- monoclinic ordered Sn0.375Ge0.5625Si0.0625 (space group #8), neutral Sn vacancy (site 1 of 6), 32-atom cell: BEEF-vdW average DOS within approximately ±0.4 eV of the Fermi level 0.217 states/eV per atom
- rhombohedral Mg2InCr3S8 (space group #166), Cu-for-Mg substitution, 1 in 4: PBEsol+DMFT (remark: not the ground state) largest persistent d-electron local moment in the paramagnet 3.130 μB, largest instantaneous d-shell magnetic moment 3.337 μB